Task: estimate the PET-OMAD-S (machine-learned potential) result for spinel CoNi2S4 (under biaxial strain of -2.4% in the (001) plane).
Answer: energy relative to the unstrained cell 15.35 meV/atom and mean in-plane stress, positive in tension -6.884 GPa

Q: What does DFT (r2SCAN) give for tetragonal AgCCd2Cl [P4/mmm] (strained +0.75% in shear between [100] and [001])?
A: The energy relative to the unstrained cell is 0.064 meV/atom and the shear stress is 0.141 GPa.

Task: estimate the AM05+U result for tetragonal strontium titanate [I4/mcm] (under biaxial strain of -2% in the (001) plane).
Answer: energy relative to the unstrained cell 10.36 meV/atom and mean in-plane stress, positive in tension -6.767 GPa

Q: What does PET-OMat-S (machine-learned potential) give for zinc blende indium arsenide [F-43m] (under biaxial strain of +2% in the (001) plane)?
A: The energy relative to the unstrained cell is 4.951 meV/atom and the mean in-plane stress, positive in tension is 1.324 GPa.

Q: What does PET-MAD-S 1.6 (machine-learned potential) give for TlAlSe2 [I4/mcm] (+2.25% biaxial strain in the (100) plane)?
A: The energy relative to the unstrained cell is 5.924 meV/atom and the mean in-plane stress, positive in tension is 1.529 GPa.

Task: estimate the SevenNet-l3i5+D3(BJ) (machine-learned potential) result for monoclinic GeOP2Si [P2_1] (under biaxial strain of +1% in the (010) plane).
Answer: energy relative to the unstrained cell 1.507 meV/atom and mean in-plane stress, positive in tension 1.412 GPa

Q: What does DFT (PBEsol) give for CaF2-type nickel disilicide (under biaxial strain of +3% in the (110) plane) (remark: doubtful)?
A: The energy relative to the unstrained cell is 16.91 meV/atom.

Q: What does PET-OMAD-S+D3(BJ) (machine-learned potential) give for monoclinic GeN4Si2 [P2_1/m] (uniaxial strain ε = -1% along [010])?
A: The energy relative to the unstrained cell is 1.459 meV/atom and the uniaxial stress, positive in tension is -4.320 GPa.